First-principles data

amorphous phase of TiO2, reaction Ti-O + H2 → Ti-H + H-O of one molecule with one Ti-O bond, at one 2.22 Å bond picked as typical, with the attacked Ti bonded to 6 O, and the leaving O to 4 Ti at angles of 101°, 109° and 141° to the bond, with the molecule beside it, before it reacts by r2SCAN+rVV10 (remark: a learned potential made the glass) => d(Ti–O) between the attacked and leaving atoms 2.23 Å, distance between the attacked Ti and the attacking H of the molecule 4.90 Å, H(attacking)–H(transferred) distance 0.75 Å, distance between the leaving O and the transferred H 3.77 Å